Simulation summary

w-aluminum nitride, Y_{Al}–Vac_{N} complex, lowest-energy structure taken separately for each charge by r²SCAN (remark: the spin is unsure; not checked against measurements) => lowest eigenvalue of the elastic dipole tensor in charge state -1, with the Fermi level at the VBM (positive for lattice expansion) 6.7 eV, middle principal elastic dipole moment at charge -1, Fermi level at VBM (sign convention: positive expands the crystal) 18.0 eV, largest elastic dipole eigenvalue at charge -1, Fermi energy at the valence-band maximum (positive if the lattice expands) 21.9 eV
θ-alumina, Zn_{i} center, in the lowest-energy configuration along its migration path by r²SCAN (remark: a rival form or path lies close; not checked against measurements) => lowest eigenvalue of the elastic dipole tensor in charge state 0 (positive for lattice expansion) 15.8 eV, intermediate principal elastic dipole component, charge 0 (sign convention: positive = expansive) 21.5 eV, maximum eigenvalue of the elastic dipole tensor P_ij for q = 0 (positive = expansive) 27.4 eV
wurtzite gallium nitride [P63mc, No. 186], Cd_{Ga}–F_{i} complex, lowest-energy structure taken separately for each charge by DD-r2SCAN (remark: the spin is unsure; not checked against measurements) => lowest eigenvalue of the elastic dipole tensor in charge state 0 (positive for lattice expansion) 20.1 eV, intermediate principal elastic dipole component, charge 0 (sign convention: positive = expansive) 21.4 eV, maximum eigenvalue of the elastic dipole tensor P_ij for q = 0 (positive = expansive) 32.6 eV
C [Fd-3m], B on C's site next to interstitial C, in its lowest form at each charge by r²SCAN (remark: the spin is unsure) => lowest eigenvalue of the elastic dipole tensor in charge state -1, with the Fermi level at the VBM (positive for lattice expansion) 20.4 eV, middle principal elastic dipole moment at charge -1, Fermi level at VBM (sign convention: positive expands the crystal) 21.1 eV, largest elastic dipole eigenvalue at charge -1, Fermi energy at the valence-band maximum (positive if the lattice expands) 65.6 eV
rhombohedral perovskite lanthanum aluminate, Ca_{La} center, lowest-energy structure taken separately for each charge by HSEsol (remark: rough, as the host's stress is far from linear; the supercell may bias an open shell's anisotropy; not checked against measurements) => lowest eigenvalue of the elastic dipole tensor in charge state 0 (positive for lattice expansion) -9.1 eV, intermediate principal elastic dipole component, charge 0 (sign convention: positive = expansive) -0.8 eV, maximum eigenvalue of the elastic dipole tensor P_ij for q = 0 (positive = expansive) 2.7 eV
alpha-quartz GeO2 [P3121], Al on Ge's site next to Y on Ge's site, in its lowest form at each charge by HSE (remark: not checked against measurements) => lowest eigenvalue of the elastic dipole tensor in charge state 0 (positive for lattice expansion) -12.4 eV, intermediate principal elastic dipole component, charge 0 (sign convention: positive = expansive) 7.1 eV, maximum eigenvalue of the elastic dipole tensor P_ij for q = 0 (positive = expansive) 11.9 eV
zincite (zinc oxide), Li_{Zn}–Li_{i} complex, lowest-energy structure taken separately for each charge by HSE (remark: not checked against measurements) => lowest eigenvalue of the elastic dipole tensor in charge state 0 (positive for lattice expansion) 1.0 eV, intermediate principal elastic dipole component, charge 0 (sign convention: positive = expansive) 1.8 eV, maximum eigenvalue of the elastic dipole tensor P_ij for q = 0 (positive = expansive) 3.1 eV
baddeleyite-type hafnium oxide, C_{O}–Sn_{Hf} complex, lowest-energy structure taken separately for each charge by r²SCAN (remark: not checked against measurements) => lowest eigenvalue of the elastic dipole tensor in charge state +4, with the Fermi level at the VBM (positive for lattice expansion) 3.9 eV, middle principal elastic dipole moment at charge +4, Fermi level at VBM (sign convention: positive expands the crystal) 24.0 eV, largest elastic dipole eigenvalue at charge +4, Fermi energy at the valence-band maximum (positive if the lattice expands) 27.5 eV
bixbyite In2O3 [Ia-3], Ga on In's site next to Mo on In's site, in its lowest form at each charge by HSE (remark: the supercell may bias an open shell's anisotropy; not checked against measurements) => lowest eigenvalue of the elastic dipole tensor in charge state +2, with the Fermi level at the VBM (positive for lattice expansion) -12.9 eV, middle principal elastic dipole moment at charge +2, Fermi level at VBM (sign convention: positive expands the crystal) -11.7 eV, largest elastic dipole eigenvalue at charge +2, Fermi energy at the valence-band maximum (positive if the lattice expands) -8.7 eV
MgO [Fm-3m], Ti on Mg's site next to interstitial H, in its lowest form at each charge by r²SCAN (remark: not checked against measurements) => lowest eigenvalue of the elastic dipole tensor in charge state +1, with the Fermi level at the VBM (positive for lattice expansion) 3.3 eV, middle principal elastic dipole moment at charge +1, Fermi level at VBM (sign convention: positive expands the crystal) 7.5 eV, largest elastic dipole eigenvalue at charge +1, Fermi energy at the valence-band maximum (positive if the lattice expands) 7.5 eV
A-type lanthanum oxide, F_{O}–Vac_{O} complex, lowest-energy structure taken separately for each charge by r²SCAN (remark: the spin is unsure; the supercell may bias an open shell's anisotropy; not checked against measurements) => lowest eigenvalue of the elastic dipole tensor in charge state -2, with the Fermi level at the VBM (positive for lattice expansion) 2.0 eV, middle principal elastic dipole moment at charge -2, Fermi level at VBM (sign convention: positive expands the crystal) 10.8 eV, largest elastic dipole eigenvalue at charge -2, Fermi energy at the valence-band maximum (positive if the lattice expands) 12.6 eV
diamond cubic Si [Fd-3m], Bi on Si's site next to interstitial C, in its lowest form at each charge by HSE => lowest eigenvalue of the elastic dipole tensor in charge state +1, with the Fermi level at the VBM (positive for lattice expansion) 5.9 eV, middle principal elastic dipole moment at charge +1, Fermi level at VBM (sign convention: positive expands the crystal) 13.7 eV, largest elastic dipole eigenvalue at charge +1, Fermi energy at the valence-band maximum (positive if the lattice expands) 24.9 eV
zinc-blende indium phosphide [F-43m, No. 216], In_{P} center, lowest-energy structure taken separately for each charge by r²SCAN (remark: the spin is unsure) => lowest eigenvalue of the elastic dipole tensor in charge state 0 (positive for lattice expansion) 5.7 eV, intermediate principal elastic dipole component, charge 0 (sign convention: positive = expansive) 6.9 eV, maximum eigenvalue of the elastic dipole tensor P_ij for q = 0 (positive = expansive) 11.5 eV
rutile tin dioxide, N_{O}–Zn_{Sn} complex, lowest-energy structure taken separately for each charge by DD-r2SCAN (remark: the supercell may bias an open shell's anisotropy; not checked against measurements) => lowest eigenvalue of the elastic dipole tensor in charge state +2, with the Fermi level at the VBM (positive for lattice expansion) -1.3 eV, middle principal elastic dipole moment at charge +2, Fermi level at VBM (sign convention: positive expands the crystal) 9.0 eV, largest elastic dipole eigenvalue at charge +2, Fermi energy at the valence-band maximum (positive if the lattice expands) 15.6 eV
4H-silicon carbide, B incorporated on the Si sublattice paired with vanadium incorporated on the Si sublattice, lowest-energy structure taken separately for each charge by DD-r2SCAN (remark: not checked against measurements) => lowest eigenvalue of the elastic dipole tensor in charge state -1, with the Fermi level at the VBM (positive for lattice expansion) -5.0 eV, middle principal elastic dipole moment at charge -1, Fermi level at VBM (sign convention: positive expands the crystal) -3.9 eV, largest elastic dipole eigenvalue at charge -1, Fermi energy at the valence-band maximum (positive if the lattice expands) -1.8 eV
CuAu-I ordered In0.5Ga0.5As, Pd_{i} center, chemically ordered alloy, most stable configuration on the diffusion path by GGA-PBEsol (remark: a rival form or path lies close; not checked against measurements) => lowest eigenvalue of the elastic dipole tensor in charge state 0 (positive for lattice expansion) 1.6 eV, intermediate principal elastic dipole component, charge 0 (sign convention: positive = expansive) 1.9 eV, maximum eigenvalue of the elastic dipole tensor P_ij for q = 0 (positive = expansive) 3.8 eV